{"formula": "NbVS4", "case": "two-dimensional (2D) nanosheet, in-plane ε_xx = ε_yy = +4%", "xc": "GGA-PBEsol", "remark": "doubtful", "energy relative to the unstrained cell [meV/atom]": 30.50, "mean in-plane stress, positive in tension [N/m]": 4.574}
{"formula": "HfGe2SiO8", "sg": "Pmmm", "xc": "GGA-PBE", "remark": "doubtful: it includes the strain energy of another functional's geometry", "energy of formation [eV/atom]": -2.13}
{"formula": "BiSb3Te6", "sg": "R3m", "case": "biaxial ε_∥ = -4.5%, (0001) plane", "xc": "CHGNet 0.3.0+D3(BJ) (machine-learned potential)", "energy relative to the unstrained cell [meV/atom]": 6.743, "mean in-plane stress, positive in tension [GPa]": -0.753}
{"formula": "pyrochlore Y2Hf2O7", "sg": "Fd-3m", "case": "-2% uniaxial strain along [001]", "xc": "GGA-PBE", "volume [Å³/atom]": 13.1}